{"formula": "bilayer of MoSSe (S-Mo-Se from the bottom) in AbA CbC stacking", "case": "stacking order: bottom → top, anions: uppercase", "xc": "rev-vdW-DF2", "remark": "not checked against measurements; sensitive to the choice of valence shells", "ΔE relative to AbA BaB stacking [meV per unit cell]": 19.61, "vertical separation between the closest atomic planes of neighboring layers [Å]": 3.165}
{"formula": "α-gallium mononitride", "case": "vacancy on the Ga sublattice (V_Ga), spin-polarized, total moment 0 μB at charge state +1 and 1 μB at charge state 0, not the lowest-energy structure but a metastable one at charge state 0", "xc": "DD-r2SCAN", "remark": "the spin is unsure; may be a broken-symmetry spin state; such values missed their lab check", "reorganisation energy λ for q = +1, starting at the q = 0 equilibrium geometry [eV]": 0.65, "Huang–Rhys factor in charge state +1, starting from the geometry of charge state 0": 16, "effective vibrational quantum ħΩ at charge +1 along the generalized coordinate Q between charge states +1 and 0 [meV]": 34, "reorganisation energy λ for q = 0, starting at the q = +1 equilibrium geometry [eV]": 0.56, "Huang–Rhys factor in charge state 0, starting from the geometry of charge state +1": 14, "effective vibrational quantum ħΩ at charge 0 along the generalized coordinate Q between charge states +1 and 0 [meV]": 33}
{"formula": "amorphous SiO2 with 4.1 OH per nm²", "case": "C atom (in a molecule with no bond to the surface; bonded to 3 H and O; one of 3 alike) of intact adsorbed Si(nPr)(OMe)3, coverage 0.69 per nm²", "xc": "HSE06 ΔSCF on r2SCAN+rVV10 geometries", "remark": "its lab check passed, but had no case like this; one small patch, and a learned potential made the glass; the surface is metastable, as it has a lower form", "BE(C 1s) relative to E_vac of the surface prior to adsorption (single-line experimental calibration) [eV]": 292.15}
{"formula": "adsorbed atomic V on Si/V-terminated VSi2(0001) (C40 structure)", "case": "bulk-terminated surface", "xc": "DFT-PBEsol", "remark": "the same calculation in r2SCAN missed its lab check on pure metals' adatoms; its lowest form is V on Si's site plus Si adatom; a lower path may exist; uses lower magnetic states in which it wasn't relaxed; this ideal face wouldn't be stable in equilibrium; the path runs obliquely to this direction", "diffusion barrier along the slower of two orthogonal surface directions [eV]": 2.03, "activation energy of diffusion, formation plus migration (along the slower of two perpendicular surface axes, stoichiometric crystal at 300 °C) [eV]": 3.13, "migration barrier counted from the lowest metastable state on its path (along the slower of two perpendicular surface axes) [eV]": 1.60, "saddle-point energy relative to the unreconstructed defect (along the slower of two perpendicular surface axes) [eV]": 0.71, "migration energy along the faster of two perpendicular surface directions [eV]": 2.03, "activation energy of diffusion, formation plus migration (along the faster of two perpendicular surface axes, stoichiometric crystal at 300 °C) [eV]": 3.13}
{"formula": "low-density amorphous structure of InGaZnO4 at 5.53 grams per cubic centimetre", "case": "In atom (neighbours O at 2.05, 2.09, 2.15 and 2.40 Å; nearest metal Ga at 2.89 Å; 1.83 Å from the defect) at an O vacancy (charge +1; the missing O was bonded to 1 In and 2 Ga; nearest metals Ga at 1.7 Å, In at 1.8 Å, Ga at 2.5 Å, Zn at 3.4 Å and In at 3.4 Å)", "xc": "DFT-r2SCAN", "remark": "a learned potential made the glass; this form is never the stable one in HSE06", "s contribution to the local spin moment in the PAW sphere [electrons]": 0.039, "np↑ − np↓ within the atomic PAW sphere [electrons]": 0.047, "atomic d spin population ρd within the PAW radius [electrons]": 0.019}
{"formula": "gas-phase electron-impact dissociative ionization TaF2Cl3 + e⁻ → F⁺ + TaFCl3 + 2e⁻", "xc": "ωB97M-V//ωB97X-D3(BJ)", "remark": "not checked against measurements", "thermodynamic threshold (T = 0 K) [eV]": 22.94}
{"formula": "Hf substitutional at the Se site of freestanding single-layer 1T-HfSe2", "xc": "DFT-HSE06", "remark": "the same atoms are lower as another defect; the spin is unsure; may be a broken-symmetry spin state; such sites, shapes and spins missed their lab check", "M_tot (spin only, q = 0) [Bohr magnetons]": 0.0}
{"formula": "pair of neutral C and K atoms in vacuum", "case": "lowest unrestricted SCF solution located", "xc": "scalar-relativistic r2SCAN", "expectation value of the S² operator with the atoms 1.4 Å apart": 0.76, "expectation value of the S² operator with the atoms 1.5 Å apart": 0.76, "expectation value of the S² operator with the atoms 1.6 Å apart": 0.76, "expectation value of the S² operator with the atoms 1.8 Å apart": 3.76, "expectation value of the S² operator with the atoms 2 Å apart": 3.76, "expectation value of the S² operator with the atoms 2.2 Å apart": 3.75}